Crystal  Case  Method  Remark  Result
pristine monoclinic HfO2(001)  Si atom (in C3H9Si; bonded to 3 C, and to O of the surface) of reacted SiMe3(NHSiMe3) (split into C3H10NSi (on Hf) and C3H9Si (on O)), coverage 0.95 per nm²  r²SCAN on r²SCAN+rVV10 geometries  the surface is metastable, as it has a lower form; other products may be lower  Bader charge of Si (ground state) 2.90 e; Bader charge of Si (with the core hole, counting its charge) 2.20 e; adsorbate's gain of Bader electrons with the core hole (which overstates the charge transfer) 0.26
bare β-Si3N4 (0001) surface  surface Si atom (bonded to 3 N, and to C of the adsorbate; 0.2 Å below the adsorbate-free surface's top heavy atom) beside intact adsorbed dicobalt hexacarbonyl tert-butylacetylene, coverage 0.67 per nm²  r²SCAN on r²SCAN+rVV10 geometries  the surface is metastable, as it has a lower form; partly dissociated, with a bond stretched by over 18%; at best metastable, as a reacted form is lower; a bond of the surface opens  Bader charge of Si (ground state) 2.97 e; Bader charge of Si (with the core hole, counting its charge) 2.62 e